Simulation summary

HISS predicts that Cs2AgCuO4(010) surface [Amm2, orthorhombic] (7.8 Å film) has an electron affinity of 2.23 eV. rVV10 predicts that a neutral missing Sn atom (v_Sn) (2-fold site) in Sn2Ge2STe3 [Pm, monoclinic] (32-atom cell) has a calculated gap between filled and empty levels of 0.000 eV. LDA gives a neutral O vacancy (site 1 of 3) in YCrO4F [C2/m] (28-atom cell) (remark: doubtful) a calculated widest gap near the Fermi level of 1.387 eV. BEEF-vdW predicts that GeSi5(001) surface [P21/m, monoclinic] (9.5 Å film, hydrogen-capped) has an electron affinity of 3.87 eV. HSE06 predicts that Ta substituting for Zr (14-fold site) in Zr3AlN [Cmcm] (1 in 18) has a substitution energy of 0.77 eV. AM05 gives a neutral missing N atom (v_N) (next to 2 Ta) in La2TaN3O [Immm, orthorhombic] (35-atom cell, from the pure elements) (remark: doubtful: it includes the strain energy of another functional's geometry) a formation energy of 2.49 eV. HSE06+D3(BJ) predicts that the neutral In self-interstitial (In_i) in InGaSSe [C2/m, monoclinic] (24-atom cell) has a calculated widest gap near the Fermi level of 0.929 eV and a calculated gap between filled and empty levels of 0.000 eV. PBEsol predicts that a neutral N vacancy in MgCoNi2N [P4/mmm] (30-atom cell) has a density of states within about 0.4 eV of the Fermi level of 0.766 states/eV per atom, a spin polarisation near the Fermi level of -14.92 %, a net spin moment of the cell of 6.562 μB and a largest spin moment on one atom of 1.062 μB.